First-principles data

Formula  Space group  Case  Theory  Remark  Result  measured
EuAgBi  P63/mmc  +3% biaxial strain in the (0001) plane  GGA-PBEsol  doubtful  electronic density of states near the Fermi level (within about 0.2 eV) 0.852 states/eV per atom; DOS spin polarization near EF 83.20 %  -
rock-salt GaAs  Fm-3m  -  rSCAN  -  electronic density of states near the Fermi level (within about 0.2 eV) 0.531 states/eV per atom; average band velocity magnitude at EF 9.256 10⁵ m/s; energy difference ΔE with respect to the zincblende phase 424.6 meV/atom  -
Hf3VSe8  -  two-dimensional (2D) nanosheet  PW91  doubtful  electronic density of states near the Fermi level (within about 0.2 eV) 0.478 states/eV per atom  -
SiGe  P63/mmc, no. 194  -  r²SCAN  -  electronic density of states near the Fermi level (within about 0.2 eV) 0.340 states/eV per atom; average band velocity magnitude at EF 11.62 10⁵ m/s; GH 33.67 GPa; isotropic Young's modulus in the Voigt–Reuss–Hill (VRH) scheme 88.82 GPa; ΔE relative to P-6m2 431.4 meV/atom; polycrystalline Poisson's ratio ν (Hill average) 0.319  -
CuSnO2  P4mm, no. 99  -  PBE+D3(BJ)  -  electronic density of states near the Fermi level (within about 0.2 eV) 0.456 states/eV per atom; average band velocity magnitude at EF 3.254 10⁵ m/s  -
MnTe  Fm-3m, no. 225  -  GGA-PBE  not the ground state  electronic density of states near the Fermi level (within about 0.2 eV) 0.723 states/eV per atom; average band velocity magnitude at EF 5.215 10⁵ m/s; DOS spin polarization near EF -36.13 %; largest local magnetic moment (spin contribution) 4.096 Bohr magnetons  MnTe (NiAs type, P63/mmc): ordered moment = 5 μB (for Mn)
TlBiMo2O6  Pmm2, no. 25  -1.5% (100) biaxial strain  r2SCAN+rVV10  -  electronic density of states near the Fermi level (within about 0.2 eV) 0.261 states/eV per atom; average in-plane stress (tensile positive) -6.055 GPa  -
RuNi  P4/mmm, no. 123  -  GGA-PBE  -  electronic density of states near the Fermi level (within about 0.2 eV) 1.309 states/eV per atom; average band velocity magnitude at EF 3.898 10⁵ m/s  -